DFT results

Formula	Symmetry	System	Theory	Result	expt.
PtF₄ (platinum tetrafluoride)	I4₁md, #109	uniaxial [110] strain of +0.75%	BEEF-vdW	theoretical smallest direct gap 1.436 eV	-
Zr₂Mo₃WO₁₆	P1, #1	(001)-plane biaxial strain: -1%	TPSS	theoretical smallest direct gap 3.146 eV	-
RbLiCuAs	P2₁/m, #11	-	hybrid DFT (HSE06)	theoretical smallest direct gap 1.692 eV	-
Tl₂VSCl₅	I4mm, #107	(001)-plane biaxial strain: +2%	LAK	theoretical smallest direct gap 1.092 eV	-
Na₂AgBiS₄	I4̄, #82	-	hybrid DFT (HSE06)	theoretical smallest direct gap 1.583 eV	-
Cd₅OTe₄	I4̄m2, #119	-	r2SCAN0	theoretical smallest direct gap 2.134 eV	-
GaInAl₂N₄	C2/m, #12	-	DFT (PBEsol)	theoretical smallest direct gap 2.098 eV	-
C₁₂H₁₂N₂Te₂	P1̄, #2	external pressure of 4 GPa	DFT (r2SCAN)	theoretical smallest direct gap 1.314 eV	-
Pt₅PdS₁₂	C2/m, #12	under uniaxial strain of +1.6% in the [100] direction, other dimensions fixed	r2SCAN+rVV10	theoretical smallest direct gap 0.893 eV	-
β-tetrathiafulvalene (C₆H₄S₄)	-	external pressure of 1 GPa	GW (G0W0@r2SCAN)	theoretical smallest direct gap 3.412 eV	-
wurtz-stannite copper zinc silicon sulfide	-	uniaxial [001] strain of -0.75%	WC	theoretical smallest direct gap 1.589 eV	unstrained Cu2ZnSiS4 (wurtz-stannite, Pmn21): smallest direct gap 3.39 eV (single crystal, E perpendicular to c, extrapolated to 0 K, piezoreflectance)
NaAuS₂	Cmcm, #63	-	hybrid DFT (HSE06)	theoretical smallest direct gap 1.820 eV	-
BaSr3O8	Pmm2	+1.12% shear strain between [001] and [100]	DD-r2SCANH	theoretical smallest direct gap 6.481 eV; median of the energy distribution of optical transitions 13.62 eV	-
C2H4Se2	Pna21	-	DD-RSH-CAM	theoretical smallest direct gap 3.841 eV	-
HfSn₂SSe₅	P3m1, #156	uniaxial [11̄00] strain of +1.5%	r2SCAN+rVV10	theoretical smallest direct gap 1.224 eV	-
LaSc₃As₄Se₄	Pm, #6	-	evGW0@r2SCAN	theoretical smallest direct gap 0.895 eV	-
alpha-quartz germanium dioxide	-	uniaxial [11̄00] strain of +1.5%	ωB97X	theoretical smallest direct gap 10.61 eV	unstrained GeO2 (hexagonal, quartz type, P3121): band gap 6.6 eV
Pb₃Zn₅S₈	P3m1, #156	fixed Pb₃Cd₅S₈ cell	DFT (PBEsol)	theoretical smallest direct gap 0.690 eV	-
CaNb2O6	P4/mmm	-	SCAN	theoretical smallest direct gap 2.599 eV	-
LuAsO3	R3m	-	DFT (r2SCAN)	theoretical smallest direct gap 4.833 eV	-
NaCdI₃	R3̄, #148	(0001)-plane biaxial strain: +2%	RS-DDH	theoretical smallest direct gap 3.719 eV	-
C₂H₁₂Ga₂N₂	P2₁/c, #14	-	r2SCAN+D4	theoretical smallest direct gap 5.254 eV	-
B1 cadmium sulfide	-	-	TPSS	theoretical smallest direct gap 1.839 eV	CdS (P63mc): band gap 2.4 eV (bulk)
cubic perovskite potassium niobate	-	uniaxial [001] strain of +0.5%	hybrid DFT (HSE06)	theoretical smallest direct gap 3.545 eV; median of the energy distribution of optical transitions 7.234 eV; strain energy E_s 0.315 meV per atom; σ (uniaxial, tension positive) 1.971 GPa	-